Within r²SCAN+rVV10, NbSSe (space group No. 186) is found to have a valence-band hole effective mass within the ab plane of 2.8 m₀ and a hole effective mass along the c axis of 5.4 m₀.
RuTiZr (space group No. 129) was studied in DFT (r2SCAN), where its interband contribution to ε_2 at 3 eV equals 21 and its interband contribution to ε_2 at 5 eV equals 12.
BaMgCr2O8 (space group P-3m1) was studied in DFT (r2SCAN), where its ΔH_f equals -2.42 eV per atom.
Within r²SCAN+rVV10, Sr2Sn(Se4)(OH)6·6H2O (space group No. 2) is found to have a 5s-projected electron count per Sn site in the occupied bands of 0.7, a normalized first moment of the occupied Sn 5s projected density of states about the VBM of -8.81 eV, a 5p-projected electron count per Sn site in the occupied bands of 1.0, a normalized first moment of the occupied Sn 5p projected density of states about the VBM of -6.19 eV, a 2p-projected electron count per O site in the occupied bands of 5.1 and a normalized first moment of the occupied O 2p projected density of states about the VBM of -4.95 eV.
Within DFT (r2SCAN), CoGe2IrMn2Ti2 (space group No. 115) is found to have an average Bader charge of Ti of 1.36 e, an average Bader charge of Mn of -0.08 e, an average Bader charge of Co of -0.68 e, an average Bader charge of Ir of -1.51 e and an average Bader charge of Ge of -0.18 e.
CdK4Np3O12 (space group No. 229) was studied in r²SCAN+U, where its calculated E_g (with SOC) equals 1.60 eV.
Ba6Nb5S17 (space group No. 1) was studied in hybrid DFT (HSE06), where its calculated lowest direct bandgap equals 0.63 eV.
Within r²SCAN+rVV10 shifted to the HSE06 gap, Br6InScTl2 (space group No. 148) is found to have a n_o(589 nm) of 2.28 and a n_c(589 nm) of 2.21.